## MgCdSi2Sb3As in P1, no. 1
Hartree-Fock results
transverse wave speed c_T in a polycrystalline solid: 2.826 km/s
elastic Debye temperature θ_D: 301.1 K

## MgBe3O4 (magnesium beryllium oxide) in Cm, no. 8
PBEsol results
transverse wave speed c_T in a polycrystalline solid: 5.336 km/s
elastic Debye temperature θ_D: 883.2 K

## Zn2HfO4 (zinc hafnium oxide) in C2/m, no. 12
PBEsol results
transverse wave speed c_T in a polycrystalline solid: 2.541 km/s
elastic Debye temperature θ_D: 363.4 K

## ZnCdGa4O8 (zinc cadmium gallium oxide) in F-43m, no. 216
PET-OMat-S (machine-learned potential) results
transverse wave speed c_T in a polycrystalline solid: 3.183 km/s
elastic Debye temperature θ_D: 471.5 K

## CuAg2C3N3Se3 in Cm, no. 8
PBEsol results
transverse wave speed c_T in a polycrystalline solid: 1.543 km/s
elastic Debye temperature θ_D: 183.8 K

## EuCuCoP2 (europium copper cobalt phosphide) in I-4m2, no. 119
PBEsol results
transverse wave speed c_T in a polycrystalline solid: 3.168 km/s
elastic Debye temperature θ_D: 429.9 K

## PbSn2ZnSe4 (lead tin zinc selenide) in Cm, no. 8
PBEsol results
transverse wave speed c_T in a polycrystalline solid: 1.551 km/s
elastic Debye temperature θ_D: 172.3 K

## ordered Ba5In0.5Ga0.5 in I4/mmm, no. 139
MACE-MPA-0 (machine-learned potential) results
transverse wave speed c_T in a polycrystalline solid: 1.337 km/s
elastic Debye temperature θ_D: 117.3 K